Simulation summary

## amorphous In-Ga-Zn oxide (In:Ga:Zn = 1:3:6), Zn atom (bonded to 4 O; 3.67 Å from the defect) at an O vacancy holding two H (charge 0; as two H on metals; the missing O was bonded to 4 Zn; nearest metals Zn at 1.8 Å, Zn at 2.1 Å, Zn at 2.4 Å, Zn at 2.8 Å and Ga at 3.4 Å)
DFT (r2SCAN) results
remark: not checked against measurements; a learned potential made the glass; with the core hole its sign may differ
initial-state Zn 1s binding energy relative to the average for zinc in the defect-free film: 0.21 eV
defect-induced initial-state shift in the Zn 1s binding energy of the same atom: 0.14 eV